Calculated properties

Compound, Space group, System, Functional, Result
Cu5AuIn2 intermetallic, I4/mmm, -, r²SCAN+SOC, DOS within ~0.2 eV of EF 0.268 states/eV per atom
scandium copper oxide (Sc3CuO), Pm-3m, -, MS0, DOS within ~0.2 eV of EF 0.954 states/eV per atom
TlGeP, P3m1, -, DFT-LDA, DOS within ~0.2 eV of EF 0.040 states/eV per atom; GH 33.00 GPa; Young's modulus E in the Hill approximation 83.64 GPa; C11 105.9 GPa; C12 36.23 GPa; C13 31.57 GPa
titanium tantalum molybdenum germanide (TiTaMo2Ge2), P4mm, -, MS-B86bl, DOS within ~0.2 eV of EF 0.722 states/eV per atom
LiRh2Ge, Fm-3m, -, r2SCAN meta-GGA, "DOS within ~0.2 eV of EF 0.247 states/eV per atom; Fermi velocity averaged over the Fermi surface 8.745 10⁵ m/s; Drude ħω_p (rms average over x, y and z) 6.296 eV; direction-averaged resistivity scaling figure of merit (ρ0λ) 11.07 10⁻¹⁶ Ω m²"
PtZn2In intermetallic, I-4m2, in the PtAu2In lattice, r2SCAN meta-GGA, "DOS within ~0.2 eV of EF 0.286 states/eV per atom; Fermi velocity averaged over the Fermi surface 8.551 10⁵ m/s; Drude ħω_p (rms average over x, y and z) 6.071 eV; intraband plasma energy for polarisation parallel to the basal plane 6.704 eV; ħω_p,c 4.548 eV; direction-averaged resistivity scaling figure of merit (ρ0λ) 15.55 10⁻¹⁶ Ω m²"
VGe2W3, P4/mmm, -, vdW-DF3-opt2, DOS within ~0.2 eV of EF 0.624 states/eV per atom
Zr4Au intermetallic, I4/mmm, -, GGA-PBEsol, DOS within ~0.2 eV of EF 0.841 states/eV per atom; GH 41.92 GPa; Young's modulus E in the Hill approximation 112.0 GPa; C11 175.9 GPa; C12 61.32 GPa; C13 101.7 GPa
SnGe4C, I-4m2, at 1 gigapascals, SOGGA, DOS within ~0.2 eV of EF 0.254 states/eV per atom
VNi2Zn intermetallic, P4/mmm, -, r2SCAN meta-GGA, DOS within ~0.2 eV of EF 0.602 states/eV per atom; Fermi velocity averaged over the Fermi surface 3.989 10⁵ m/s
Mo3IrRuAl3 intermetallic, P3m1, -, r2SCAN meta-GGA, DOS within ~0.2 eV of EF 0.394 states/eV per atom
barium iridium bromide (BaIrBr6), R-3m, -, HSE06 hybrid DFT, DOS within ~0.2 eV of EF 0.723 states/eV per atom
ordered Sn0.2Ge0.8, R3m, at 1.5 gigapascals, GGA-PBEsol, DOS within ~0.2 eV of EF 0.052 states/eV per atom
Sc3Se2S2, C2/m, ε_biax = +1% in the (001) plane, HISS+SOC, DOS within ~0.2 eV of EF 0.221 states/eV per atom; energy difference ΔE with respect to the unstrained lattice 2.097 meV atom⁻¹; avg. in-plane stress (+ = tension) 1.552 GPa
Hf4AuSiC2, P-6m2, -, r²SCAN+SOC, DOS within ~0.2 eV of EF 0.435 states/eV per atom
Y2OsAgC, P4/mmm, -, r2SCAN meta-GGA, DOS within ~0.2 eV of EF 0.416 states/eV per atom